First-principles data

MgAu₄Sn (F4̄3m, cubic) was studied in WC, where its average DOS within approximately ±0.2 eV of the Fermi level equals 0.357 states/eV per atom.

Within vdW-DF-cx, AlB (R3̄m, rhombohedral) is found to have an average DOS within approximately ±0.2 eV of the Fermi level of 0.193 states/eV per atom and a mean Fermi speed of 13.01 10⁵ m/s.

Within LAK, ZrPdSn (P6₃mc, hexagonal) is found to have an average DOS within approximately ±0.2 eV of the Fermi level of 0.245 states/eV per atom.

Within HSE06, TiRhCuSi2 (I-4m2) is found to have an average DOS within approximately ±0.2 eV of the Fermi level of 0.310 states/eV per atom.

Within rev-vdW-DF2, Mo2BSi (P63/mmc) (on the lattice of Mo2BGe) is found to have an average DOS within approximately ±0.2 eV of the Fermi level of 0.539 states/eV per atom.

Within optB88-vdW, Pd8Te (I4/mmm) (+2% uniaxial strain along [001], other dimensions held) is found to have an average DOS within approximately ±0.2 eV of the Fermi level of 1.076 states/eV per atom.

Mo₂PtNi (Pmm2, orthorhombic) was studied in HSE12s, where its average DOS within approximately ±0.2 eV of the Fermi level equals 0.517 states/eV per atom and its mean Fermi speed equals 4.886 10⁵ m/s.

Within mBEEF, YLa₂Al₂ (Cmmm, orthorhombic) is found to have an average DOS within approximately ±0.2 eV of the Fermi level of 1.210 states/eV per atom.

Within PBEsol, W₄Pt (R3̄m, rhombohedral) is found to have an average DOS within approximately ±0.2 eV of the Fermi level of 0.950 states/eV per atom, a Voigt–Reuss–Hill shear modulus of 104.5 GPa, a polycrystalline Young's modulus (Hill) of 281.5 GPa, a C11 of 481.1 GPa, a C12 of 272.6 GPa and a C13 of 170.0 GPa.

SrMgZnAl₂ (I4̄m2, tetragonal) was studied in v2-sregTM, where its average DOS within approximately ±0.2 eV of the Fermi level equals 0.445 states/eV per atom.

Y₄NS₃ (I4/mmm, tetragonal) was studied in optB88-vdW, where its average DOS within approximately ±0.2 eV of the Fermi level equals 0.367 states/eV per atom.

Within PBEsol, Heusler HfNi₂Al is found to have an average DOS within approximately ±0.2 eV of the Fermi level of 0.709 states/eV per atom, a mean Fermi speed of 3.821 10⁵ m/s, a direction-averaged Drude plasma frequency of 4.717 eV and a direction-averaged resistivity scaling figure of merit (ρ0λ) of 9.467 10⁻¹⁶ Ω m².

TaAu3 (P63/mmc) was studied in HSE06, where its average DOS within approximately ±0.2 eV of the Fermi level equals 0.613 states/eV per atom.

Hf2TaSe4Te2 (P3m1) was studied in LDA, where its average DOS within approximately ±0.2 eV of the Fermi level equals 0.396 states/eV per atom.

Within LDA, ZrCoZnIn (F4̄3m, cubic) is found to have an average DOS within approximately ±0.2 eV of the Fermi level of 0.428 states/eV per atom and a mean Fermi speed of 1.904 10⁵ m/s.

Within HSE06, GaAlNAs (P3m1, trigonal) is found to have an average DOS within approximately ±0.2 eV of the Fermi level of 0.093 states/eV per atom.